First-principles data

crystal	symmetry	method	photon energy at which the direct absorption coefficient reaches 1 μm⁻¹ [eV]	computed onset energy in excess of the band gap Eg [eV]	photon energy at which the direct absorption coefficient reaches 10 μm⁻¹ [eV]	absorption coefficient at 589 nm from direct transitions [per μm]	ideal PCE at 0.5 μm absorber thickness (direct transitions only) [%]
orthorhombic sodium thallium chloride (Na3TlCl4)	No. 47	r²SCAN+rVV10 shifted to the HSE06 gap	4.11	0.42	4.49	0.00	0.1